Simulation summary

Ge (#227), chlorine interstitial at the Lomer edge dislocation, Burgers vector 1/2⟨110⟩, line along ⟨110⟩, glide plane (001), core structure: 5/7 ring, one defect per 16.1 Å of line | r²SCAN (remark: the crystal between the cell's cores is strongly sheared) | shortest interatomic distance to Cl at the core in charge state +1 2.34 Å | Löwdin charge on Cl at the dislocation core in charge state +1 -0.14 e | separation between the most favourable binding site and the centre of the dislocation core in charge state +1 1.6 Å | Voronoi excess volume, before segregation, of its most favourable core site at charge +1 11.1 %